First-principles data

Q: What does r²SCAN+rVV10 give for the reaction O-H* + RuCpEt(CO)2 → O-RuEt(CO)2* + CpH (RuCpEt(CO)2 = dicarbonyl(cyclopentadienyl)(ethyl)ruthenium) at a full inhibitor layer of (dimethylamino)trimethylsilane (bound by SiMe3(NMe2) + H* → SiC3H9* + C2H7N; 2.8 per nm²) on a-SiO2 with a surface OH coverage of 4.1 per nm² (1.45 nm² of surface per supercell) (remark: an unconfirmed saddle; one patch of a glass that a learned potential made; the slab has a lower form)?
A: The transition-state H–C distance (reacting atoms) is 1.09 angstrom, the transition-state Ru–O distance (reacting atoms) is 2.38 angstrom, the transition-state O–H distance (reacting atoms) is 2.31 angstrom, the shortest of 5 reacting Ru–C distances in the TS geometry is 2.49 angstrom and the longest of the 5 reacting Ru–C distances at the transition state is 3.13 angstrom.